DFT results

formula & symmetry & system & method & result \\
\hline
NiV₄(PO₄)₆ & P1̄ & temperature: 300 & Boltzmann equation in r2SCAN+U & r2SCAN+U BTE mode-averaged phonon linewidth normalized by frequency at 300 K 2.01 %; off-diagonal share of the phonon thermal conductivity at 300 K in an r2SCAN+U BTE calculation 15.51 % \\
lanthanum molybdenum oxide (LaMoO₃) & Pnma & temperature: 300 & Boltzmann equation in r2SCAN+U & r2SCAN+U BTE mode-averaged phonon linewidth normalized by frequency at 300 K 2.20 %; off-diagonal share of the phonon thermal conductivity at 300 K in an r2SCAN+U BTE calculation 7.10 % \\
lithium chromium vanadium oxide (Li₃Cr₂VO₆) & C2/m & temperature: 300 & Boltzmann equation in r2SCAN+U & r2SCAN+U BTE mode-averaged phonon linewidth normalized by frequency at 300 K 2.39 %; off-diagonal share of the phonon thermal conductivity at 300 K in an r2SCAN+U BTE calculation 7.72 % \\
trirutile Cr₂MoO₆ & - & temperature: 300 & Boltzmann equation in r2SCAN+U & r2SCAN+U BTE mode-averaged phonon linewidth normalized by frequency at 300 K 1.05 %; off-diagonal share of the phonon thermal conductivity at 300 K in an r2SCAN+U BTE calculation 2.08 % \\
manganese vanadium oxide (MnVO₄) & Cmcm & temperature: 300 & Boltzmann equation in r2SCAN+U & r2SCAN+U BTE mode-averaged phonon linewidth normalized by frequency at 300 K 2.70 %; off-diagonal share of the phonon thermal conductivity at 300 K in an r2SCAN+U BTE calculation 6.34 % \\
nickel manganese oxide (Ni₃₄Mn₃O₄₀) & I4/mmm & - & Boltzmann equation in r2SCAN+U & r2SCAN+U BTE mode-averaged phonon linewidth normalized by frequency at 300 K 1.47 % \\
copper manganese vanadium oxide (CuMnVO₄) & Cmcm & - & Boltzmann equation in r2SCAN+U & r2SCAN+U BTE mode-averaged phonon linewidth normalized by frequency at 300 K 14.6 % \\
aluminum vanadium oxide (Al₂VO₅) & C2/c & temperature: 300, grain: 50 & Boltzmann equation in r2SCAN+U & r2SCAN+U BTE mode-averaged phonon linewidth normalized by frequency at 300 K 1.32 %; off-diagonal share of the phonon thermal conductivity at 300 K in an r2SCAN+U BTE calculation 4.55 % \\
YMg30NiO32 & P4/mmm & - & Boltzmann equation in r2SCAN+U & r2SCAN+U BTE mode-averaged phonon linewidth normalized by frequency at 300 K 1.11 % \\
ilmenite nickel titanium trioxide & R3̄ & temperature: 300, grain: 1 & Boltzmann equation in r2SCAN+U & r2SCAN+U BTE mode-averaged phonon linewidth normalized by frequency at 300 K 2.00 %; off-diagonal share of the phonon thermal conductivity at 300 K in an r2SCAN+U BTE calculation 4.00 % \\
manganese(II) aluminate spinel & - & temperature: 300 & Boltzmann equation in r2SCAN+U & r2SCAN+U BTE mode-averaged phonon linewidth normalized by frequency at 300 K 1.10 %; off-diagonal share of the phonon thermal conductivity at 300 K in an r2SCAN+U BTE calculation 4.00 % \\
rubidium nickel oxide (Rb₂NiO₂) & I4/mmm & - & Boltzmann equation in r2SCAN+U & r2SCAN+U BTE mode-averaged phonon linewidth normalized by frequency at 300 K 8.49 % \\
quadruple perovskite YCu₃Cr₄O₁₂ & - & - & Boltzmann equation in r2SCAN+U & r2SCAN+U BTE mode-averaged phonon linewidth normalized by frequency at 300 K 0.91 % \\
copper mercury manganese oxide (CuHgMn₂O₆) & P1 & temperature: 300 & Boltzmann equation in r2SCAN+U & r2SCAN+U BTE mode-averaged phonon linewidth normalized by frequency at 300 K 2.50 %; off-diagonal share of the phonon thermal conductivity at 300 K in an r2SCAN+U BTE calculation 9.79 % \\
nickel orthovanadate & Cmce & temperature: 300 & Boltzmann equation in r2SCAN+U & r2SCAN+U BTE mode-averaged phonon linewidth normalized by frequency at 300 K 1.40 %; off-diagonal share of the phonon thermal conductivity at 300 K in an r2SCAN+U BTE calculation 3.00 % \\
maricite-type AgMnVO₄ & - & - & Boltzmann equation in r2SCAN+U & r2SCAN+U BTE mode-averaged phonon linewidth normalized by frequency at 300 K 12.44 % \\
Cu₈Fe₂O₅(PO₄)₄ & C2 & temperature: 300 & Boltzmann equation in r2SCAN+U & r2SCAN+U BTE mode-averaged phonon linewidth normalized by frequency at 300 K 5.45 %; off-diagonal share of the phonon thermal conductivity at 300 K in an r2SCAN+U BTE calculation 34.17 % \\
calcium magnesium iron oxide (CaMg₃₀FeO₃₂) & P4/mmm & - & Boltzmann equation in r2SCAN+U & r2SCAN+U BTE mode-averaged phonon linewidth normalized by frequency at 300 K 0.89 % \\
double perovskite Ba₂NiMoO₆ & - & temperature: 300 & Boltzmann equation in r2SCAN+U & r2SCAN+U BTE mode-averaged phonon linewidth normalized by frequency at 300 K 1.49 %; off-diagonal share of the phonon thermal conductivity at 300 K in an r2SCAN+U BTE calculation 4.71 % \\
Ni2FeSbO6 & R3 & temperature: 300 & Boltzmann equation in r2SCAN+U & r2SCAN+U BTE mode-averaged phonon linewidth normalized by frequency at 300 K 1.40 %; off-diagonal share of the phonon thermal conductivity at 300 K in an r2SCAN+U BTE calculation 2.00 % \\
olivine lithium manganese arsenate & - & - & Boltzmann equation in r2SCAN+U & r2SCAN+U BTE mode-averaged phonon linewidth normalized by frequency at 300 K 9.16 % \\
magnesium vanadium oxide (MgV₄O₁₀) & Amm2 & temperature: 300 & Boltzmann equation in r2SCAN+U & r2SCAN+U BTE mode-averaged phonon linewidth normalized by frequency at 300 K 4.50 %; off-diagonal share of the phonon thermal conductivity at 300 K in an r2SCAN+U BTE calculation 16.00 % \\
spinel cobalt ferrite & Fd3̄m & temperature: 300 & Boltzmann equation in r2SCAN+U & r2SCAN+U BTE mode-averaged phonon linewidth normalized by frequency at 300 K 1.68 %; off-diagonal share of the phonon thermal conductivity at 300 K in an r2SCAN+U BTE calculation 2.55 % \\
Na2Ni3O5 & P-1 & temperature: 300 & Boltzmann equation in r2SCAN+U & r2SCAN+U BTE mode-averaged phonon linewidth normalized by frequency at 300 K 4.37 %; off-diagonal share of the phonon thermal conductivity at 300 K in an r2SCAN+U BTE calculation 20.56 % \\
magnesium nickel oxide (MgNi₄O₈) & R3̄m & temperature: 300 & Boltzmann equation in r2SCAN+U & r2SCAN+U BTE mode-averaged phonon linewidth normalized by frequency at 300 K 0.60 %; off-diagonal share of the phonon thermal conductivity at 300 K in an r2SCAN+U BTE calculation 1.00 % \\
Cu₂Mg(PO₄)₂ & P2₁/c & temperature: 300 & Boltzmann equation in r2SCAN+U & r2SCAN+U BTE mode-averaged phonon linewidth normalized by frequency at 300 K 3.52 %; off-diagonal share of the phonon thermal conductivity at 300 K in an r2SCAN+U BTE calculation 18.19 % \\
magnesium manganese gallium oxide (MgMn₂Ga₂O₈) & Imm2 & temperature: 300 & Boltzmann equation in r2SCAN+U & r2SCAN+U BTE mode-averaged phonon linewidth normalized by frequency at 300 K 1.27 %; off-diagonal share of the phonon thermal conductivity at 300 K in an r2SCAN+U BTE calculation 1.83 % \\
magnesium manganese chromium oxide (Mg₃₀MnCrO₃₂) & P4/mmm & - & Boltzmann equation in r2SCAN+U & r2SCAN+U BTE mode-averaged phonon linewidth normalized by frequency at 300 K 1.10 % \\
magnesium vanadium oxide (Mg₂VO₃) & I4/mmm & temperature: 300 & Boltzmann equation in r2SCAN+U & r2SCAN+U BTE mode-averaged phonon linewidth normalized by frequency at 300 K 0.76 %; off-diagonal share of the phonon thermal conductivity at 300 K in an r2SCAN+U BTE calculation 0.93 % \\
spinel iron(II) orthogermanate & - & temperature: 300, grain: 50 & Boltzmann equation in r2SCAN+U & r2SCAN+U BTE mode-averaged phonon linewidth normalized by frequency at 300 K 1.66 %; off-diagonal share of the phonon thermal conductivity at 300 K in an r2SCAN+U BTE calculation 4.21 % \\
CuNiMnO4 & P4322 & temperature: 300, grain: 20 & Boltzmann equation in r2SCAN+U & r2SCAN+U BTE mode-averaged phonon linewidth normalized by frequency at 300 K 1.50 %; off-diagonal share of the phonon thermal conductivity at 300 K in an r2SCAN+U BTE calculation 9.43 % \\
magnesium iron bromide (MgFeBr₄) & P1̄ & temperature: 300 & Boltzmann equation in r2SCAN+U+rVV10 & r2SCAN+U BTE mode-averaged phonon linewidth normalized by frequency at 300 K 3.80 %; off-diagonal share of the phonon thermal conductivity at 300 K in an r2SCAN+U BTE calculation 4.92 % \\